1. monoclinic MoPbCaSrO₆ (space group Pc, no. 7): r2SCAN enthalpy of formation -2.52 eV atom⁻¹
2. Hf4Te3Se5 (space group R3m): r2SCAN enthalpy of formation -1.33 eV atom⁻¹
3. rhombohedral Sn₂CdSrO₆ (space group R3, no. 146): HSE06 enthalpy of formation -1.84 eV atom⁻¹
4. cubic SnHf (space group P2₁3, no. 198), spin-unpolarized: r²SCAN+rVV10 enthalpy of formation -0.34 eV atom⁻¹
5. Ca3Ga4Al7 (space group C2/m): r2SCAN enthalpy of formation -0.34 eV atom⁻¹
6. trigonal Cs₂Te (space group P3̄m1, no. 164): HSE06+D3 enthalpy of formation -1.08 eV atom⁻¹; vs measured: Cs2Te (Pnma): formation enthalpy -361.42 kJ/mol (solution calorimetry)
7. orthorhombic TaSi (space group Cmcm, no. 63): r2SCAN enthalpy of formation -0.44 eV atom⁻¹
8. orthorhombic CrUC₂ (space group Pnma, no. 62): r2SCAN enthalpy of formation -0.21 eV atom⁻¹
9. rhombohedral NiCoTiScAs₂ (space group R3m, no. 160): r2SCAN enthalpy of formation -0.94 eV atom⁻¹
10. tetragonal Ir₂SrGe₂ (space group I4/mmm, no. 139): r²SCAN+rVV10 enthalpy of formation -0.72 eV atom⁻¹
11. cubic SnZnNiSc (space group F4̄3m, no. 216): PBEsol enthalpy of formation -0.40 eV atom⁻¹
12. chalcopyrite BeGeN₂: r²SCAN+rVV10 enthalpy of formation -0.83 eV atom⁻¹
13. orthorhombic OsPaSb₃ (space group Pbcm, no. 57): r2SCAN enthalpy of formation -0.34 eV atom⁻¹
14. orthorhombic Cu₂SiTe₃ (space group Pnma, no. 62): HSE06 enthalpy of formation -0.15 eV atom⁻¹
15. hexagonal CoBe₂CuO₄ (space group P6₃/mmc, no. 194): r²SCAN+U enthalpy of formation -2.04 eV atom⁻¹
16. monoclinic CoTlPO₄ (space group P2₁, no. 4): r²SCAN+U enthalpy of formation -1.95 eV atom⁻¹